Computed values

LaCuSb2O7Cl in P4/mmm, at 6 GPa; DFT-r2SCAN; unit-cell edge length a 3.807 Å; unit-cell edge length c 11.72 Å; mass density 5.801 g/cm^3; average nearest-neighbor distance 2.035 Å; shortest bond length from La to its first coordination sphere 2.585 Å; longest La–neighbour distance in the first coordination sphere 2.692 Å
HfZrTi2O8 in P-42m; DSH; computed band gap Eg 4.77 eV
Pb3Sn3S4Se2 in P3m1, #156; DFT-r2SCAN (remark: doubtful: the gap is so narrow that the bands may be inverted); harmonic mean of the directional hole effective masses 0.171 m_0
Zr4Ir2Co intermetallic in R-3m, #166, at 16 GPa; optPBE-vdW; computed band gap Eg 0.00 eV
Cs2LiVI6 (cesium lithium vanadium iodide) in P-3m1, #164, +3% uniaxial strain along [0001]; LAK; magnetization M 0.20 μB per atom
TiMnAs (titanium manganese arsenide) in P-62m, #189, spins up-up-down; DFT-PBEsol; volume per atom 13.5 Å³ per atom
Ag2SnCl6 in R-3; rev-vdW-DF2 (remark: doubtful); harmonic mean of the directional hole effective masses 2.020 m_0
Hf5Ir in C2/m; DFT-PBEsol (remark: without LO-TO splitting); maximum zone-center phonon frequency (no LO-TO splitting) 156 cm⁻¹
Ba3Nb2TiO9 (barium niobium titanium oxide) in P-3m1, #164; SevenNet-0 (machine-learned potential); volume per atom 14.0 Å³ per atom
ZnNi3S4 (zinc nickel sulfide) in P-43m, #215; DFT (LDA); volume per atom 15.1 Å³ per atom
C4H4Cl2HgN2O in P2_1/c, #14, at 6 GPa; HSE06+D3; computed lowest direct bandgap 4.100 eV; harmonic mean of the directional hole effective masses 4.277 m_0
PbGeBr4 in C2/m, #12; r2SCAN+rVV10+SOC; harmonic mean of the directional hole effective masses 1.123 m_0; total energy with respect to the C2 structure 9.56 meV atom⁻¹
W3Mo4 intermetallic in Fmm2, #42, at 2 GPa; DFT-PBEsol; volume per atom 15.4 Å³ per atom
HfHgS2 in R-3m; DFT-HSE06; computed lowest direct bandgap 0.811 eV
Sc8Ru2ZnHg in I4/mmm; DFT-PBEsol; formation enthalpy -0.33 eV/atom
TaNbMo2 in Pmmm, -2% biaxial strain in the (010) plane; DFT-HSE06; computed band gap Eg 0.00 eV
MoMnNi6 intermetallic in P-6m2, #187; r2SCAN+rVV10; DOS within ~0.2 eV of EF 0.813 states/eV per atom; spin polarisation near the Fermi level 19.92 %; max. atomic spin moment ms 3.784 Bohr magnetons
PdNi2Si6 in I4/mmm; MACE-MPA-0 (machine-learned potential); K0 148 GPa
Pt8Al intermetallic in I4/mmm, #139, -1% uniaxial strain along [001]; DFT-PBEsol; volume per atom 14.9 Å³ per atom
InB5P3As3 in Cm, +3% shear strain between [100] and [010]; DFT-PBEsol; DOS within ~0.4 eV of EF 0.120 states/eV per atom; strain energy 3.297 meV atom⁻¹; tangential stress 2.432 GPa
Li2MoSe4 (lithium molybdenum selenide) in Fd-3m, #227; vdW-DF-C09; CBM effective mass 0.38 m_0
SrCa3Rh2Ag2N2 in Fmmm, #69; DFT-PBEsol; formation enthalpy -0.55 eV/atom
UPSe in P4/nmm, #129; DFT-PBEsol; isotropic aggregate VS 2.190 km/s; θD^el 269.5 K
MgCo4Zn3 intermetallic in P4/mmm, #123; DFT-PBEsol (remark: doubtful: it relaxed to a cell whose proportions differ from the given one's by over 8%); DOS within ~0.2 eV of EF 1.523 states/eV per atom; spin polarisation near the Fermi level -78.20 %; max. atomic spin moment ms 1.140 Bohr magnetons
Zn4S2SeTe in I-42m, #121; Stillinger-Weber (force field); lowest optical-branch frequency at the BZ center (negative for an imaginary mode) 117.9 cm⁻¹
LiSnCl3 (lithium tin chloride) in P1, #1; evGW0@r2SCAN; computed lowest direct bandgap 5.700 eV
Pb6Cd4Se4TeS5 in Pm, #6, -4.5% uniaxial strain along [100]; OFR2; computed band gap Eg 0.60 eV
Ca2CN2H2 in P-3m1, #164; DFT-PBEsol (remark: without LO-TO splitting); maximum zone-center phonon frequency (no LO-TO splitting) 2115 cm⁻¹
Fe3SnCd2 intermetallic in P4/mmm, #123, on the lattice of Fe3GaCd2; DFT-HSE06; DOS within ~0.2 eV of EF 0.287 states/eV per atom; spin polarisation near the Fermi level -36.68 %; max. atomic spin moment ms 3.201 Bohr magnetons
VCoSi (vanadium cobalt silicide) in F-43m, #216; SevenNet-l3i5 (machine-learned potential) (remark: without LO-TO splitting); maximum zone-center phonon frequency (no LO-TO splitting) 358 cm⁻¹
BaTiSe3 (barium titanium selenide) in Pm-3m, #221; TM; DOS within ~0.2 eV of EF 0.327 states/eV per atom
In5AlP4As2 in P3m1, #156; DFT-PBEsol (remark: doubtful: the gap is so narrow that the bands may be inverted); harmonic mean of the directional hole effective masses 0.088 m_0